Calculated properties

Crystal	Space group	Case	Method	Remark	Result
cubic yttrium oxide	Ia-3	V_O center, in the q = +2 charge state	DFT (r2SCAN)	such values missed their lab check	initial-state EB(defective) − EB(pristine) for O 1s, averaged over 2 atoms 2.7 Å from the defect center 0.83 eV; initial-state O 1s core-level binding-energy shift relative to the perfect crystal (single atom 2.8 Å from the defect center, lower value of the 2 inequivalent sites at that distance) 0.74 eV; O 1s BE shift vs. defect-free bulk in the initial-state approximation (single atom 2.8 Å from the defect centre, higher-valued of 2 environments at this distance) 0.85 eV; ΔEB(O 1s) w.r.t. perfect bulk (initial-state approx., 1 atom, 2.9 Å from defect center) 0.85 eV; initial-state EB(defective) − EB(pristine) for O 1s, averaged over 4 atoms 3.5 Å from the defect center 0.57 eV; initial-state EB(defective) − EB(pristine) for O 1s, averaged over 2 atoms 3.7 Å from the defect center 0.52 eV
alpha-quartz silica	P3221	O_i-C_Si associate, in the q = 0 charge state	DFT (r2SCAN)	such values missed their lab check	ΔEB(O 1s) w.r.t. perfect bulk (initial-state approx., 1 atom, 3.3 Å from defect center) 0.07 eV; initial-state O 1s core-level binding-energy shift relative to the perfect crystal (single atom 3.4 Å from the defect center, lower value of the 2 inequivalent sites at that distance) -0.12 eV; O 1s BE shift vs. defect-free bulk in the initial-state approximation (single atom 3.4 Å from the defect centre, higher-valued of 2 environments at this distance) 0.08 eV; ΔEB(O 1s) w.r.t. perfect bulk (initial-state approx., 1 atom, 3.7 Å from defect center) 0.10 eV; ΔEB(O 1s) w.r.t. perfect bulk (initial-state approx., 1 atom, 3.9 Å from defect center) 0.06 eV
β-gallium oxide	C2/m	vanadium incorporated on the Ga sublattice, defect charge +2, Ga site with CN = 4, host d(Ga–O) = 1.84–1.87 Å	DFT (r2SCAN)	such values missed their lab check	initial-state O 1s core-level binding-energy shift relative to the perfect crystal (single atom 1.7 Å from the defect center, lower value of the 2 inequivalent sites at that distance) 1.50 eV; mean O 1s BE shift vs. defect-free bulk in the initial-state approximation (3 atoms 1.7 Å from the defect centre, higher-valued of 2 groups at this distance) 2.03 eV; O 1s BE(defective) − BE(pristine), initial state only, 2-atom mean for the lower-valued of 2 kinds of site at 3.3 Å from the defect centre 0.57 eV; O 1s BE shift vs. defect-free bulk in the initial-state approximation (single atom 3.3 Å from the defect centre, higher-valued of 2 environments at this distance) 0.73 eV; initial-state EB(defective) − EB(pristine) for O 1s, averaged over 3 atoms 3.4 Å from the defect center 0.69 eV
monoclinic hafnium oxide	P21/c	B_i center, in the q = +3 charge state	DFT (r2SCAN)	such values missed their lab check	ΔEB(O 1s) w.r.t. perfect bulk (initial-state approx., 1 atom, 1.4 Å from defect center) 1.79 eV; initial-state O 1s core-level binding-energy shift relative to the perfect crystal (single atom 1.5 Å from the defect center, lower value of the 2 inequivalent sites at that distance) 1.55 eV; mean O 1s BE shift vs. defect-free bulk in the initial-state approximation (2 atoms 1.5 Å from the defect centre, higher-valued of 2 groups at this distance) 1.69 eV; ΔEB(O 1s) w.r.t. perfect bulk (initial-state approx., 1 atom, 3.0 Å from defect center) 0.50 eV; ΔEB(O 1s) w.r.t. perfect bulk (initial-state approx., 1 atom, 3.1 Å from defect center) 0.81 eV; initial-state O 1s core-level binding-energy shift relative to the perfect crystal (single atom 3.4 Å from the defect center, lower value of the 2 inequivalent sites at that distance) 0.61 eV
bixbyite indium oxide	-	P_O center, in the q = +1 charge state	DFT (r2SCAN)	such values missed their lab check	ΔEB(O 1s) w.r.t. perfect bulk (initial-state approx., 1 atom, 1.7 Å from defect center) 1.40 eV; initial-state EB(defective) − EB(pristine) for O 1s, averaged over 2 atoms 3.0 Å from the defect center 0.12 eV; ΔEB(O 1s) w.r.t. perfect bulk (initial-state approx., 1 atom, 3.1 Å from defect center) 0.11 eV; initial-state O 1s core-level binding-energy shift relative to the perfect crystal (single atom 3.4 Å from the defect center, lower value of the 2 inequivalent sites at that distance) 0.57 eV; O 1s BE shift vs. defect-free bulk in the initial-state approximation (single atom 3.4 Å from the defect centre, higher-valued of 2 environments at this distance) 0.68 eV; initial-state EB(defective) − EB(pristine) for O 1s, averaged over 2 atoms 3.5 Å from the defect center 0.36 eV
sapphire (alumina)	-	N_O-Cl_O associate, in the q = +2 charge state	DFT (r2SCAN)	such values missed their lab check	O 1s BE shift vs. defect-free bulk in the initial-state approximation (single atom 3.2 Å from the defect centre, higher-valued of 2 environments at this distance) 0.77 eV; ΔEB(O 1s) w.r.t. perfect bulk (initial-state approx., 1 atom, 3.3 Å from defect center) 1.03 eV; initial-state EB(defective) − EB(pristine) for O 1s, averaged over 2 atoms 3.6 Å from the defect center 1.07 eV; ΔEB(O 1s) w.r.t. perfect bulk (initial-state approx., 1 atom, 3.9 Å from defect center) 1.10 eV
m-zirconia	-	N_O-C_O associate, defect charge +1, O site with CN = 3, host d(O–Zr) = 2.05–2.16 Å	DFT (r2SCAN)	such values missed their lab check	ΔEB(O 1s) w.r.t. perfect bulk (initial-state approx., 1 atom, 3.4 Å from defect center) 0.50 eV; ΔEB(O 1s) w.r.t. perfect bulk (initial-state approx., 1 atom, 3.5 Å from defect center) 0.17 eV; ΔEB(O 1s) w.r.t. perfect bulk (initial-state approx., 1 atom, 3.6 Å from defect center) 0.26 eV; ΔEB(O 1s) w.r.t. perfect bulk (initial-state approx., 1 atom, 4.0 Å from defect center) 0.34 eV; ΔEB(O 1s) w.r.t. perfect bulk (initial-state approx., 1 atom, 4.4 Å from defect center) 0.34 eV
rutile germanium dioxide	-	H_i-Al_Ge associate, in the q = 0 charge state	DFT (r2SCAN)	such values missed their lab check	ΔEB(O 1s) w.r.t. perfect bulk (initial-state approx., 1 atom, 1.0 Å from defect center) 1.32 eV; ΔEB(O 1s) w.r.t. perfect bulk (initial-state approx., 1 atom, 1.6 Å from defect center) -0.42 eV; ΔEB(O 1s) w.r.t. perfect bulk (initial-state approx., 1 atom, 2.1 Å from defect center) -0.39 eV; ΔEB(O 1s) w.r.t. perfect bulk (initial-state approx., 1 atom, 2.3 Å from defect center) -0.61 eV; ΔEB(Ge 2p) w.r.t. perfect bulk (initial-state approx., 1 atom, 2.4 Å from defect center) 0.19 eV; initial-state O 1s core-level binding-energy shift relative to the perfect crystal (single atom 2.6 Å from the defect center, lower value of the 2 inequivalent sites at that distance) -0.42 eV